B2GP-PLYP-D3(BJ)//ωB97X-D3(BJ) predicts that the gas-phase dissociative ionization e⁻ + Ir(PF3)2 → Ir(PF3)⁺ + PF3 + 2 e⁻ (remark: not checked against measurements; includes a large, rough spin-orbit shift) has a thermodynamic energy threshold E_thr at 0 K of 10.08 eV.

LAK on r2SCAN geometries gives interstitial H (charge 0; as H on metal; nearest metals Zn at 1.7 Å, Zn at 1.9 Å, Zn at 2.7 Å, In at 3.0 Å and Zn at 3.1 Å) in amorphous indium gallium zinc oxide with an atomic ratio of In:Ga:Zn = 3:1:2 (remark: not checked against measurements; a learned potential made the glass; the structure isn't a minimum in HSE06; this form is never the stable one in HSE06) an rms EPR linewidth ΔB_rms (whole pattern, In, Ga and H hyperfine structure) of 16.7 mT, an rms width of the whole ESR spectrum from In, Ga and H hyperfine coupling with the dominant nucleus omitted of 7.5 mT and a spin PR (fraction of the ~170-atom supercell) of 0.040.

TASK gives a near-interface O vacancy with 2 N substituted for 2 O beside it, for amorphous SiO2 on amorphous InGaZnO4 (1.2 Å from interface 2 on the amorphous InGaZnO4 side) (remark: one site in one model; shallow levels aren't counted) a preferred charge state for a Fermi level at the valence band top of amorphous InGaZnO4 of 0.00 e and an equilibrium defect charge in the n-type limit, E_F = E_C of amorphous InGaZnO4 of -2 e.

DFT-r2SCAN gives Al self-interstitial diffusion along a grain boundary in CsCl-type RuAl (Σ3 symmetric tilt, plane (111), axis [1-10]) (remark: not checked against measurements; the defect's lowest form includes an antisite, and might come apart) a migration barrier E_m, [1-10] direction of 1.91 eV and a migration barrier E_m, [11-2] direction of 1.91 eV.

r2SCAN+rVV10 gives the etch step (*Si)2SiCl2 + Cl(g) → (*Si)SiCl3 + *Si• (Cl• breaking the Si-Si back bond; once the site has reacted with 1 HCl) on Si(100)-(2×1), with one H on each dimer atom (1.18 nm² cell) (remark: not checked against measurements; the radical is already chemically bound; without the halogen atom's spin-orbit coupling) a binding energy of the reactant on the surface before reaction (negative if bound) of -1.35 eV.

DD-PBE0 on HSE06 geometries predicts that an As dopant on a N site (As_N) in wurtzite AlN (P63mc) (charge +3, spin 1/2, about C1 symmetry, nucleus: Al with 3 N at 1.83 to 1.84 Å and 1 As at 2.53 Å, 2.53 Å from the atom with the most spin) has a ²⁷Al C_Q of 22.8 MHz and a Voronoi spin population of the atom of 0.068 electrons.

ωB97X-D3(BJ) predicts that the gas-phase insertion ZrF4 + SiCl2 → Zr(SiCl2F)F3 has an internuclear distance R(Zr-F) of the ruptured bond in the reaction product of 3.85 Å, a Zr–F Mayer bond order in the product (broken bond) of 0.00, a length of the newly formed Zr–Si bond in the product of 2.68 Å, a Mayer bond order between the newly bonded Zr and Si atoms in the product of 0.77, a length of the newly formed Si–F bond in the product of 1.59 Å and a Mayer bond order between the newly bonded Si and F atoms in the product of 1.17.

RPBE predicts that a carbon dangling bond back-bonded to three silicon atoms near the interface of SiO2 on the polar basal faces of 4H-SiC (model #4) (0.8 Å into the 4H-SiC from interface 2, the C face, (000-1), of 4H-SiC against SiO2, total charge 0, reaction: C• + H2 → C-H + H) (remark: one path at one site in one model; the same calculation in HSE06 missed its lab check) has an energy of the initial state with respect to the neutral dangling bond plus free H2 of 0.63 eV, an apparent activation energy relative to the separated neutral dangling bond and gas-phase H2 of 1.22 eV, an energy of the final state with respect to the neutral dangling bond plus free H2 of 0.78 eV and a reaction energy from isolated reactants to isolated products of 0.44 eV.